compound; symmetry; theory; electric field gradient Vzz at Si [×10²¹ V/m²]; Si quadrupolar asymmetry parameter ηQ; electric field gradient Vzz at Se [×10²¹ V/m²]; Se quadrupolar asymmetry parameter ηQ
SiH4Se; Amm2; r2SCAN+rVV10; -5.30; 0.96; -36.1; 0.45